First-principles data

Compound	System	Functional	Remark	¹⁷O quadrupole coupling constant (C_Q) [MHz]
InGaZnO4 quenched into the amorphous state at 270 K ps⁻¹	O atom (bonded to 1 In and 2 Ga; 2.70 Å from the defect) at an O vacancy (charge +2; the missing O was bonded to 3 In and 1 Ga; nearest metals In at 2.0 Å, In at 2.2 Å, Ga at 2.8 Å, In at 2.8 Å and In at 3.5 Å)	LAK on r2SCAN geometries	such values missed their lab check; a learned potential made the glass; the structure isn't a minimum in HSE06; includes a lasting rearrangement of the glass	6.07